- tetragonal Be2Ta3 (#127), r²SCAN geometry: HSE06 hybrid DFT ballistic conductance per area (across the (001) plane) 0.961 ×10¹⁵ S/m², ballistic conductance per area (across the (100) plane) 0.677 ×10¹⁵ S/m², ballistic conductance per area (across the (110) plane) 0.661 ×10¹⁵ S/m², ballistic conductance per area (across the (101) plane) 0.917 ×10¹⁵ S/m², ballistic conductance per area (across the (111) plane) 0.880 ×10¹⁵ S/m²
- Co at the Σ7 (0001) twist grain boundary in hcp Ru, one solute atom per 1.33 nm²: DFT (PBEsol) (remark: only its sign in r2SCAN was checked against measurements) Rice-Wang change in the work of separation per solute atom (negative if embrittling) (solute at its most stable site on either fracture surface) 0.05 eV
- low-density non-crystalline InGaZnO4 (mass density 5.53 g/cm³), Ga atom (bonded to 4 O; 3.99 Å from the defect) at an O vacancy holding two H (charge +2; as one H on metal and a hydroxyl; the missing O was bonded to 3 In and 1 Ga; nearest metals Ga at 1.9 Å, In at 2.3 Å, In at 2.4 Å, In at 2.6 Å and In at 3.5 Å): HSE06 on r²SCAN geometries (remark: such values missed their lab check; a learned potential made the glass; includes a lasting rearrangement of the glass) quadrupole coupling C_Q of ⁷¹Ga 18.5 MHz
- amorphous In-Zn oxide (In:Zn = 1:1), O atom (bonded to 3 In; 3.84 Å from the defect) at interstitial H (charge -1; as H on metal; nearest metals Zn at 1.7 Å, In at 1.8 Å, Zn at 2.5 Å, In at 2.8 Å and Zn at 3.3 Å): LAK on r²SCAN geometries (remark: such values missed their lab check; a learned potential made the glass; usually not the lowest form at this charge) quadrupole coupling C_Q of ¹⁷O 5.20 MHz
- gas-phase dissociative ionization e⁻ + LaCl2(SMe) → LaCl2⁺ + SMe + 2 e⁻: B2GP-PLYP-D3(BJ)//ωB97X-D3(BJ) (remark: not checked against measurements) thermochemical threshold energy at 0 K 9.68 eV
- O vacancy with added H near the interface of SiO2 on 4H-SiC(11-20), at a depth of 0.6 Å in amorphous SiO2 from interface 1: HSE06 hybrid DFT (remark: one site in one model; shallow levels aren't counted; the passivant doesn't stay bonded at the defect) stable charge with the Fermi level at the VBM of 4H-SiC 1 e, stable charge with the Fermi level at the CBM of 4H-SiC -1 e
- amorphous mixed oxide of indium, gallium and zinc in the atomic proportions 3:1:2, O atom (bonded to 3 In and 1 Zn at 1.95 to 2.31 Å), melt-quench model no. 5, without defects: r²SCAN with semicore states (remark: such values missed their lab check; a learned potential made the glass) quadrupole coupling C_Q of ¹⁷O 2.24 MHz
- free pair of neutral potassium and zirconium atoms, lowest unrestricted SCF solution located: scalar-relativistic r²SCAN net number of unpaired spins (0.7 Å apart) 1, net number of unpaired spins (0.8 Å apart) 3, net number of unpaired spins (0.9 Å apart) 3, net number of unpaired spins (1 Å apart) 3, net number of unpaired spins (1.1 Å apart) 5, net number of unpaired spins (1.2 Å apart) 5